When Nb1 Pt1 Ru1 Zn1 (I-4m2) is calculated with r2SCAN, the field gradient Vzz (Pt) is 10.7 ×10²¹ V/m² and the field gradient's asymmetry (Pt) is 0.00.
We ran r2SCAN on ZrCuAu (P-6m2) and found that its field gradient Vzz (Au) is 25.5 ×10²¹ V/m², its field gradient's asymmetry (Au) is 0.00, its quadrupole coupling size (Au) is 338 MHz and its highest NQR line (Au) is 169 MHz.
When La2 Pd1 Pt1 Zn4 (Amm2) is calculated with r2SCAN, the field gradient Vzz (Pt) is 39.8 ×10²¹ V/m² and the field gradient's asymmetry (Pt) is 0.12.
When Mo2 Pd3 Pt1 (Pmm2) is calculated with r2SCAN, the field gradient Vzz (Pt) is -5.83 ×10²¹ V/m² and the field gradient's asymmetry (Pt) is 0.47.
When Au1 Mo1 Ni2 (P4/mmm) is calculated with r2SCAN, the field gradient Vzz (Au) is 12.6 ×10²¹ V/m², the field gradient's asymmetry (Au) is 0.00, the quadrupole coupling size (Au) is 167 MHz and the highest NQR line (Au) is 83.5 MHz.
When Ce2 Os3 U1 (R-3m) is calculated with r2SCAN, the field gradient Vzz (Os) is 39.0 ×10²¹ V/m², the field gradient's asymmetry (Os) is 0.02, the quadrupole coupling size (Os) is 810 MHz and the highest NQR line (Os) is 405 MHz.
When Ca2 Ir1 Pt3 Sn4 (P-4m2) is calculated with r2SCAN, the field gradient Vzz (Ir) is -4.38 ×10²¹ V/m² and the field gradient's asymmetry (Ir) is 0.00.
We ran r2SCAN on Ba4LaMg5 (P4/mmm) and found that its field gradient Vzz (La) is 8.04 ×10²¹ V/m², its quadrupole coupling size (La) is 40.0 MHz and its highest NQR line (La) is 8.58 MHz.
When Au1 In5 Sr2 (Cmcm) is calculated with r2SCAN, the field gradient Vzz (Au) is 28.9 ×10²¹ V/m², the field gradient's asymmetry (Au) is 0.13, the quadrupole coupling size (Au) is 382 MHz and the highest NQR line (Au) is 191 MHz.
When Sr3Ca2Ga2 (C2/m) is calculated with r2SCAN, the field gradient Vzz (Ca) is 1.55 ×10²¹ V/m², the field gradient's asymmetry (Ca) is 0.10, the quadrupole coupling size (Ca) is 1.53 MHz, the highest NQR line (Ca) is 0.327 MHz, the field gradient Vzz (Ga) is 6.94 ×10²¹ V/m² and the field gradient's asymmetry (Ga) is 0.73.
When defect chalcopyrite mercury gallium telluride (I-4) is calculated with r2SCAN+rVV10, the field gradient Vzz (Hg) is 1.63 ×10²¹ V/m², the field gradient's asymmetry (Hg) is 0.00, the quadrupole coupling size (Hg) is 15.3 MHz and the highest NQR line (Hg) is 7.64 MHz.
We ran r2SCAN on B19 TiAu and found that its field gradient Vzz (Au) is 14.8 ×10²¹ V/m² and its field gradient's asymmetry (Au) is 0.14.
We ran r2SCAN on Al1 Au1 Pd4 (Cmmm) and found that its field gradient Vzz (Au) is -10.2 ×10²¹ V/m², its field gradient's asymmetry (Au) is 0.07, its quadrupole coupling size (Au) is 135 MHz and its highest NQR line (Au) is 67.4 MHz.
We ran r2SCAN on hexagonal Ba3YIr2O9 and found that its field gradient Vzz (Ir) is 31.9 ×10²¹ V/m², its field gradient's asymmetry (Ir) is 0.00, its quadrupole coupling size (Ir) is 629 MHz and its highest NQR line (Ir) is 315 MHz.
When Ir1 La2 Pt1 (P-3m1) is calculated with r2SCAN, the field gradient Vzz (Ir) is -40.1 ×10²¹ V/m² and the field gradient's asymmetry (Ir) is 0.00.
We ran r2SCAN on Zr5Ir2 (C2/c) and found that its field gradient Vzz (Ir) is 24.1 ×10²¹ V/m², its field gradient's asymmetry (Ir) is 0.82, its quadrupole coupling size (Ir) is 475 MHz and its highest NQR line (Ir) is 263 MHz.
We ran r2SCAN on Pt1 Ta2 Ti2 (I4/mmm) and found that its field gradient Vzz (Pt) is -31.0 ×10²¹ V/m² and its field gradient's asymmetry (Pt) is 0.00.
We ran r2SCAN on Ir1 O6 Ra3 (C2/m) and found that its field gradient Vzz (Ir) is -2.10 ×10²¹ V/m², its field gradient's asymmetry (Ir) is 0.19, its quadrupole coupling size (Ir) is 41.4 MHz and its highest NQR line (Ir) is 20.8 MHz.
We ran r2SCAN on Au2 Ru1 Sc3 (P4/mmm) and found that its field gradient Vzz (Au) is -7.95 ×10²¹ V/m² and its field gradient's asymmetry (Au) is 0.00.
When Zr2PdPtCu2Al2 (P-4m2) is calculated with r2SCAN, the field gradient Vzz (Pt) is -0.50 ×10²¹ V/m² and the field gradient's asymmetry (Pt) is 0.00.
We ran r2SCAN on NpRhIr2B2 (Cmmm) and found that its field gradient Vzz (Rh) is -1.52 ×10²¹ V/m², its field gradient's asymmetry (Rh) is 0.01, its field gradient Vzz (Ir) is 11.4 ×10²¹ V/m², its field gradient's asymmetry (Ir) is 0.86, its quadrupole coupling size (Ir) is 225 MHz and its highest NQR line (Ir) is 125 MHz.
We ran r2SCAN on Cu2 Ir1 Zr1 (I4/mmm) and found that its field gradient Vzz (Ir) is -30.6 ×10²¹ V/m² and its field gradient's asymmetry (Ir) is 0.00.
We ran r2SCAN on sodium tetrafluoroaurate (I4/mcm) and found that its field gradient Vzz (Au) is -23.6 ×10²¹ V/m² and its field gradient's asymmetry (Au) is 0.03.
We ran r2SCAN on Ca2 Pd1 Pt2 (Immm) and found that its field gradient Vzz (Pt) is 28.1 ×10²¹ V/m² and its field gradient's asymmetry (Pt) is 0.78.
When La1 Pt1 Y2 (Pnma) is calculated with r2SCAN, the field gradient Vzz (Pt) is 37.2 ×10²¹ V/m² and the field gradient's asymmetry (Pt) is 0.54.
When Au1 Nb2 Te4 (C2/m) is calculated with r2SCAN+rVV10, the field gradient Vzz (Au) is -11.5 ×10²¹ V/m², the field gradient's asymmetry (Au) is 0.55, the quadrupole coupling size (Au) is 153 MHz and the highest NQR line (Au) is 80.0 MHz.
We ran r2SCAN on Ir1 Sb1 Te1 (P2_13) and found that its field gradient Vzz (Ir) is -9.13 ×10²¹ V/m², its field gradient's asymmetry (Ir) is 0.00, its quadrupole coupling size (Ir) is 180 MHz and its highest NQR line (Ir) is 90.1 MHz.
When Au1 Ca2 Rh1 (P4/mmm) is calculated with r2SCAN, the field gradient Vzz (Au) is -5.25 ×10²¹ V/m², the field gradient's asymmetry (Au) is 0.00, the quadrupole coupling size (Au) is 69.4 MHz and the highest NQR line (Au) is 34.7 MHz.
When Au2 Ir1 Sc8 (C2/m) is calculated with r2SCAN, the field gradient Vzz (Ir) is -14.2 ×10²¹ V/m², the field gradient's asymmetry (Ir) is 0.14, the quadrupole coupling size (Ir) is 280 MHz, the highest NQR line (Ir) is 141 MHz, the field gradient Vzz (Au) is -19.4 ×10²¹ V/m² and the field gradient's asymmetry (Au) is 0.51.
We ran r2SCAN on La9 Sn2 Y1 (P4/mmm) and found that its field gradient Vzz (Y) is -1.88 ×10²¹ V/m² and its field gradient's asymmetry (Y) is 0.00.
We ran r2SCAN on Al1 Pt1 Sr1 Zn1 (R3m) and found that its field gradient Vzz (Pt) is 23.6 ×10²¹ V/m² and its field gradient's asymmetry (Pt) is 0.00.
We ran r2SCAN on B2 Ir2 Nd1 (Fddd) and found that its field gradient Vzz (Ir) is 21.8 ×10²¹ V/m², its field gradient's asymmetry (Ir) is 0.47, its quadrupole coupling size (Ir) is 430 MHz and its highest NQR line (Ir) is 223 MHz.